Within r2SCAN, Y3Zr2N4 (#164) is found to have a surface energy of the lowest termination of the easiest face at the N-rich limit of 1.15 J/m² and a work function of the lowest termination of the easiest face at the N-rich limit of 3.54 eV.
Within r2SCAN, LuPdGa2 (Cmcm) is found to have a bulk modulus of 114 GPa.
Within r2SCANh, Mg26CdSe27 (#225) is found to have a calculated band gap of 2.87 eV.
Zr3ZnO (#63) was studied in r2SCAN, where its density equals 6.96 g/cm³, its energy above competing phases equals -13 meV/atom, its cohesive energy equals 5.60 eV/atom and its states at Fermi level equals 0.63 per eV per atom.
CaAu4Cd2 (#139) was studied in r2SCAN, where its shear modulus equals 24 GPa and its Young's modulus equals 68 GPa.
the (001) Ba2V3O9 surface (#4) was studied in r2SCAN+U, where its adsorption energy of H2O on a metal or metalloid ion equals -0.87 eV, its adsorption energy of NH3 on a metal or metalloid ion equals -0.63 eV and its adsorption energy of H2O on a metal or metalloid ion less that of NH3 equals -0.23 eV.
Within r2SCAN, the (100) CaGd2O4 surface (#62) is found to have a surface energy of 1.04 J/m2.
Within HSE06, neodymium manganite (NdMnO3) (#62) (remark: 4f levels left out) is found to have a calculated band gap of 0.00 eV.
Within r2SCAN, CaHf2N3 (P-3m1) is found to have a net magnetic moment of 0.00 μB/atom.
Interstitial Co in cubic SrTiO3 (Pm-3m) was studied in a hydrogen-like model (on r2SCAN's band mass) (remark: a hydrogen-like estimate), where its defect's donor level by HSE06, below the conduction-band bottom equals 0.00 eV.
Sc9As5O5 (#85) was studied in r2SCAN+rVV10, where its shear modulus equals 44 GPa and its Young's modulus equals 118 GPa.
TlAg2AlTe4 (#82) was studied in r2SCAN+rVV10, where its volume equals 32.4 Å³/atom.